{"formula": "(11-20)-oriented hcp gold surface", "sg": "P63/mmc", "case": "7.1 Å film", "xc": "DFT-HSE06", "remark": "doubtful: it includes the strain energy of another functional's geometry", "γ_surf [J m-2]": 0.94, "lab value": "Au (fcc, Fm-3m): mean surface energy 1.4 J/m²"}
{"formula": "ZrSbSe", "sg": "Immm", "case": "(100) surface, 9.4 Å film", "xc": "DFT (LDA)", "remark": "doubtful: it includes the strain energy of another functional's geometry", "γ_surf [J m-2]": 1.26}